BaZn [Pm-3m] / DFT-PBE / electronic DOS in a window of about ±0.2 eV centered on the Fermi energy: 0.775 states/eV per atom / avg. Fermi velocity vF: 5.988 10⁵ m/s / shear modulus (VRH average): 15.71 GPa / aggregate Young's modulus Y (VRH): 37.54 GPa / elastic constant C11: 40.01 GPa / elastic constant C12: 10.75 GPa